N(CH3)3 adlayer on the Al-terminated Al3Ta(110) surface, surface cell area 1.4 nm² by r²SCAN+rVV10//rev-vdW-DF2 (remark: not checked against measurements) → mean adsorption energy per adsorbate (negative if bound) (0.7 per nm²) -1.17 eV, mean adsorption energy per adsorbate (negative if bound) (1.4 per nm²) -1.11 eV, mean adsorption energy per adsorbate (negative if bound) (2.2 per nm²) -1.04 eV, mean adsorption energy per adsorbate (negative if bound) (2.9 per nm²) -0.87 eV
titanium at the coincidence-lattice interface between Ru(0001) and the Ta-terminated (0001) face of WC-type TaN, energetically preferred site, 1.01 nm² of interface per solute atom, 16:13 surface cells matched at 13.9°, mismatch strain of 2.2% and 2.2% taken up by TaN by r2SCAN meta-GGA (remark: an idealized interface, with no sites tried inside the TaN) → shortest Ti-Ru distance from the solute 2.60 Å, Bader charge of the Ti solute 1.46 e, Hirshfeld magnetic moment of the Ti solute 0.00 μB, Voronoi volume of the Ti solute 13.9 Å³